Calculated properties

We ran r2SCAN+rVV10 on a polar o-phase (Pca21) ZrO2 (001) film with 6 layers of metal ions and vacuum on both sides (polar axis ∥ c, per 1×2 cell (53 Å²): 2 adsorbed OH⁻ (+P face), 2 adsorbed H⁺ (−P face), 1 Ge_Zr (outermost cation layer, −P face)) (remark: not checked against measurements) and found that its mean effective coordination number of Ge is 4.0, its mean bond length of Ge is 1.766 Å, its mean Bader charge of Ge is 2.43 e and its mean change in the bond vectors far from the dopants is 0.01 Å.
We ran r2SCAN+rVV10 on a polar o-phase (Pca21) Hf0.5Zr0.5O2 (001) film with 6 layers of metal ions and vacuum on both sides (polar axis c, Hf and Zr in alternate planes, 1×2 cell, with 2 × (OH⁻ added on the positive face and H⁺ added on the negative face), doped with 1 Ge for Hf per 53 Å² cell, dopants in the outermost cation layer at the polarization's positive face) (remark: not checked against measurements) and found that its mean effective coordination number of Ge is 4.7, its mean bond length of Ge is 1.846 Å, its mean Bader charge of Ge is 2.43 e and its mean change in the bond vectors far from the dopants is 0.00 Å.